- monoclinic zirconium dioxide, fluorine at the oxygen position complexed with nitrogen at the oxygen position, charge -1, spin 1/2, on the O site with 4 Zr at a mean 2.21 Å and the O site with 3 Zr at a mean 2.09 Å, about C1 symmetry, nucleus: Zr with 7 O at 2.08 to 2.26 Å, 3.24 Å from the atom with the most spin: r2SCAN on HSE06 geometries (remark: hardly checked against measurements for such a metal; the orbital term is left out, and may be large; the isotropic part lacks core polarization; in a test radical the isotropic part was over 25% off the all-electron value) ⁹¹Zr dipolar hyperfine term T (A∥ = a_iso + 2T) -6.37 MHz
- Ti_Si point defect near the Si4O5N2/Si(001) interface, 1.5 Å into the amorphous Si4O5N2 from interface 2, at a site bonded to 1 N + 3 O, Fermi level at the VBM of Si, against hcp Ti and Si: r²SCAN (remark: one site in one model; not checked against measurements) defect formation energy E_f for q = 0 -0.05 eV
- ruthenium metal (Ru) (space group P63/mmc), atomic S_ads on the (0001) face, unreconstructed, with the B step (close-packed, with a triangular microfacet), on the vicinal (01-19) surface with terraces 10.5 Å wide on average, between A and B steps in turn, one S per 8.1 Å of step, with S in the terrace's middle, in an fcc hollow, bonded to 3 Ru of the terrace: GGA-PBEsol height relative to the unrelaxed terrace 1.71 Å, nearest S–Ru separation 2.31 Å
- hydroxylated hexagonal La2O3(0001), with 10.0 OH per nm², surface O atom (bonded to H and 2 La; accepting an H bond from O; 0.1 Å below the adsorbate-free surface's top heavy atom) beside reacted SiH2I2 (split into H2ISi (on O) and I (on La)), coverage 0.83 per nm²: PBEsol ΔSCF on r2SCAN+rVV10 geometries (remark: its lab check passed, but had no case like this; one of several forms of this termination; the surface is metastable, as it has a lower form; the substrate's O line converged slowly; other products may be lower; a little less sure, as it converged slowly) O 1s BE shift from the substrate signal 2.14 eV
- HZO (HfZrO4) (space group Pc), fluorine at the oxygen position complexed with fluorine at the oxygen position, polar orthorhombic phase, Hf and Zr in alternate (001) planes, charge -1, spin 1/2, on the O site with 1 Hf and 2 Zr at a mean 2.11 Å and the O site with 1 Hf and 2 Zr at a mean 2.11 Å, about C1 symmetry, nucleus: Hf with 7 O at 2.04 to 2.23 Å, 3.5 Å from the atom with the most spin: DD-PBE0 on HSE06 geometries (remark: hardly checked against measurements for such a metal; this charge is never the stable one; the isotropic part lacks core polarization) isotropic component of the ¹⁷⁷Hf hyperfine tensor -9.81 MHz, dipolar ¹⁷⁷Hf hyperfine coupling constant T (A∥ = a_iso + 2T) 2.43 MHz
- amorphous Al2O3 between TaN(001) electrodes, Al atom (bonded to 5 O at 1.76 to 2.12 Å; 5.0 Å into the amorphous Al2O3 from the electrode's outer plane) in a stack: r²SCAN (remark: one small model of the interface; the stack has a lower, rebuilt form) ground-state QTAIM charge of Al 2.59 e, screening charge (electrons gained) on the core-hole atom in bands within roughly 1 eV of EF 0.04
- rutile titania, technetium at the titanium position, charge -1, spin 1, about D2h symmetry, nucleus: Ti with 6 O at 1.92 to 1.98 Å, 3.6 Å from the atom with the most spin, mean of 4 alike: r2SCAN on HSE06 geometries integrated spin magnetization in the atom's Voronoi volume 0.004 electrons
- bare Ge(111), with adatoms and rest atoms (2×2), etch step F2(g) → 2 F (each on 1 Ge) (F2 breaking its F-F bond), 1.66 nm² cell: r2SCAN+rVV10 (remark: its k-points omit Γ, so the gap may be too wide) vacuum-referenced highest occupied eigenvalue of the slab prior to the step -4.79 eV, pre-reaction lowest unoccupied energy level of the slab with respect to vacuum -4.20 eV